[r2SCAN+rVV10] a-C₅₁H₃₁Si₁₈ (1.798 g/cc) (remark: a learned potential made the glass): isochoric specific heat capacity from harmonic phonons at 500 K = 1.33 J g⁻¹ K⁻¹, isochoric specific heat capacity from harmonic phonons at 600 K = 1.48 J g⁻¹ K⁻¹